Computed values

orthorhombic Au$_4$PbSnP$_4$ (Amm2, orthorhombic) | r²SCAN+SOC | DOS at the Fermi level: 0.316 states/eV per atom
monoclinic HfCo$_2$P$_{12}$ (C2/c, monoclinic) | PBE | highest spin magnetic moment among all atomic sites: 0.000 μB